DFT results

compound & method & binding of PH3 [kJ/mol] & binding of CO2 [kJ/mol] & largest sphere that passes [Å] \\
\hline
MOF-74(Cd) with 3 out of 6 Cd atoms replaced by Mg and F on the aromatic rings & the DFT code (rVV10) & 83.7 & 52.4 & 10 \\